DFT results

AFQMC predicts that Ca3P2 [P-3m1, No. 164] has a cohesive energy per atom of 3.715 eV/atom.

AFQMC predicts that Sr2SiGeO6 [Fm-3m, No. 225] has a cohesive energy per atom of 5.644 eV/atom.

AFQMC predicts that PGaO2S [P4mm, No. 99] has a cohesive energy per atom of 3.856 eV/atom.

AFQMC gives ZnAlSbSe [R3m] a cohesive energy per atom of 3.151 eV/atom.